{"compound": "RuRh2Pd", "space_group": "R-3m", "method": "DFT-r2SCAN", "imaginary dielectric function ε2 (interband only) at 3 eV": 17, "imaginary dielectric function ε2 (interband only) at 5 eV": 4.0}
{"compound": "intermetallic Hf3NbRu2", "space_group": "P4/mmm", "method": "DFT-r2SCAN", "imaginary dielectric function ε2 (interband only) at 3 eV": 16, "imaginary dielectric function ε2 (interband only) at 5 eV": 13}
{"compound": "intermetallic SrPdInGa", "space_group": "R3m", "method": "DFT-r2SCAN", "imaginary dielectric function ε2 (interband only) at 3 eV": 5.5, "imaginary dielectric function ε2 (interband only) at 5 eV": 4.7}
{"compound": "gadolinium metal", "space_group": "Cmme", "method": "DFT-r2SCAN", "imaginary dielectric function ε2 (interband only) at 3 eV": 8.0, "imaginary dielectric function ε2 (interband only) at 5 eV": 5.0}
{"compound": "intermetallic SrMgZn2Ga", "space_group": "I4mm", "method": "DFT-r2SCAN", "imaginary dielectric function ε2 (interband only) at 3 eV": 13, "imaginary dielectric function ε2 (interband only) at 5 eV": 3.6}
{"compound": "Ba2Sr3Ge3Si4", "space_group": "P-62m", "method": "DFT-r2SCAN", "imaginary dielectric function ε2 (interband only) at 0.5 eV": 18, "imaginary dielectric function ε2 (interband only) at 0.75 eV": 17, "imaginary dielectric function ε2 (interband only) at 1 eV": 7.6, "imaginary dielectric function ε2 (interband only) at 1.25 eV": 7.6, "imaginary dielectric function ε2 (interband only) at 1.5 eV": 12, "imaginary dielectric function ε2 (interband only) at 2 eV": 8.1}
{"compound": "intermetallic Ta3Mo2", "space_group": "I4/mmm", "method": "DFT-r2SCAN", "imaginary dielectric function ε2 (interband only) at 3 eV": 20, "imaginary dielectric function ε2 (interband only) at 5 eV": 18}
{"compound": "indium telluride (In5Te)", "space_group": "Cmmm", "method": "DFT-r2SCAN", "imaginary dielectric function ε2 (interband only) at 0.5 eV": 125, "imaginary dielectric function ε2 (interband only) at 0.75 eV": 95, "imaginary dielectric function ε2 (interband only) at 1 eV": 70, "imaginary dielectric function ε2 (interband only) at 1.25 eV": 49, "imaginary dielectric function ε2 (interband only) at 1.5 eV": 36, "imaginary dielectric function ε2 (interband only) at 2 eV": 21}
{"compound": "intermetallic Ca2Zn5Sn", "space_group": "Cmcm", "method": "DFT-r2SCAN", "imaginary dielectric function ε2 (interband only) at 3 eV": 12, "imaginary dielectric function ε2 (interband only) at 5 eV": 5.2}
{"compound": "intermetallic TaNb14Rh", "space_group": "Cmmm", "method": "DFT-r2SCAN", "imaginary dielectric function ε2 (interband only) at 0.5 eV": 107, "imaginary dielectric function ε2 (interband only) at 0.75 eV": 46, "imaginary dielectric function ε2 (interband only) at 1 eV": 40, "imaginary dielectric function ε2 (interband only) at 1.25 eV": 33, "imaginary dielectric function ε2 (interband only) at 1.5 eV": 26, "imaginary dielectric function ε2 (interband only) at 2 eV": 23}
{"compound": "intermetallic AgIn4Bi", "space_group": "C2/m", "method": "DFT-r2SCAN", "imaginary dielectric function ε2 (interband only) at 0.5 eV": 160, "imaginary dielectric function ε2 (interband only) at 0.75 eV": 101, "imaginary dielectric function ε2 (interband only) at 1 eV": 75, "imaginary dielectric function ε2 (interband only) at 1.25 eV": 58, "imaginary dielectric function ε2 (interband only) at 1.5 eV": 44, "imaginary dielectric function ε2 (interband only) at 2 eV": 23}
{"compound": "lanthanum magnesium silicide (La3Mg4Si4)", "space_group": "Immm", "method": "DFT-r2SCAN", "imaginary dielectric function ε2 (interband only) at 3 eV": 19, "imaginary dielectric function ε2 (interband only) at 5 eV": 7.7}